| Compound | Space group | System | experimental value | Functional | Remark | Result |
|---|---|---|---|---|---|---|
| Ba₂Bi₂O₂S₃ | C2/m | - | - | r2SCAN+D3(BJ) | - | average high-frequency dielectric constant 6.802; direction-averaged n(0) 2.608 |
| In₄Si₃GeO₁₄ | R3̄m | - | - | DFT-r2SCAN | - | average high-frequency dielectric constant 3.992; direction-averaged n(0) 1.998; extraordinary minus ordinary refractive index -0.021 |
| FrCsAgGaF₆ | F4̄3m | - | - | r2SCAN+D3(BJ)-ATM | - | average high-frequency dielectric constant 2.592; direction-averaged n(0) 1.610; extraordinary minus ordinary refractive index 0.000 |
| GaAlBP₃ | Imm2 | - | - | PBEsol+D3(BJ)-ATM | doubtful | average high-frequency dielectric constant 10.34; direction-averaged n(0) 3.215 |
| NaAsTe2 | R3m | - | - | DFT-PBEsol | doubtful | average high-frequency dielectric constant 19.91; direction-averaged n(0) 4.462 |
| Rb2TaNbO6 | Imm2 | on the lattice of K2TaNbO6 | - | SOGGA | - | average high-frequency dielectric constant 5.737; direction-averaged n(0) 2.395 |
| Ca₂Hf₃O₈ | C2/m | - | - | DFT-r2SCAN | - | average high-frequency dielectric constant 3.600; direction-averaged n(0) 1.897 |
| YSc₂In₃S₆ | C2/m | cell parameters taken from YSc₂In₃Se₆ | - | DFT-PBEsol | doubtful | average high-frequency dielectric constant 9.122; direction-averaged n(0) 3.020 |
| R-Nb2O5 | C2/m | - | Nb2O5 (B, C2/c): refractive index = 2.64 (at 632.8 nm) | r2SCAN+D3(BJ) | - | average high-frequency dielectric constant 4.718; direction-averaged n(0) 2.172 |
| Ba₃TaNbO₈ | R3m | - | - | DFT-r2SCAN | - | average high-frequency dielectric constant 3.510; direction-averaged n(0) 1.873 |
| zinc-blende AlP | F-43m | - | electronic permittivity = 7.5 (sphalerite, derived from refractive index measurements), refractive index = 3 (zincblende, at 500 nm) | DFT (LDA) | - | average high-frequency dielectric constant 8.327; direction-averaged n(0) 2.886; extraordinary minus ordinary refractive index 0.000 |
| RbNaCdTe₂ | I4̄m2 | - | - | EV93 | - | average high-frequency dielectric constant 5.347; direction-averaged n(0) 2.312 |
| orthorhombic perovskite potassium niobate | - | - | electronic permittivity = 4.69, refractive index = 2.33 (at 633 nm) | DFT-r2SCAN | - | average high-frequency dielectric constant 4.894; direction-averaged n(0) 2.212 |
| silicon disulfide | Fdd2 | - | - | DFT-PBEsol | - | average high-frequency dielectric constant 4.411; direction-averaged n(0) 2.100 |
| KRb2YI6 | R-3 | - | - | PBEsol+D3(BJ)-ATM | doubtful: it relaxed to a cell whose proportions differ from the given one's by over 8% | average high-frequency dielectric constant 3.534; direction-averaged n(0) 1.880; extraordinary minus ordinary refractive index 0.028 |
| LiIrSSe | R3m | - | - | DFT-PBEsol | doubtful | average high-frequency dielectric constant 11.64; direction-averaged n(0) 3.411 |
| BaB₂HfO₆ | R3̄ | - | - | AK13 | - | average high-frequency dielectric constant 3.016; direction-averaged n(0) 1.737; extraordinary minus ordinary refractive index -0.140 |
| SnGe₃C₄ | Amm2 | - | - | DFT-PBEsol | - | average high-frequency dielectric constant 8.350; direction-averaged n(0) 2.890 |
| Na₂InSbI₆ | R3 | - | - | DFT-r2SCAN | - | average high-frequency dielectric constant 5.581; direction-averaged n(0) 2.362 |
| Ga₄S₄TeSe | Imm2 | - | - | r2SCAN+D3(BJ) | - | average high-frequency dielectric constant 5.387; direction-averaged n(0) 2.321 |
| Zn2SbBr | I-42d | - | - | PBEsol+U | doubtful | average high-frequency dielectric constant 8.165; direction-averaged n(0) 2.857 |
| ScRhZn₄ | F4̄3m | -1.2% uniaxial deformation along [001] | - | DFT-r2SCAN | doubtful | average high-frequency dielectric constant 27.10; direction-averaged n(0) 5.206 |
| InGa₂Al₃P₆ | P3m1 | - | - | GAM | - | average high-frequency dielectric constant 8.148; direction-averaged n(0) 2.854 |
| RbTl₂InBr₄ | P2/m | - | - | DFT-r2SCAN | - | average high-frequency dielectric constant 4.087; direction-averaged n(0) 2.022 |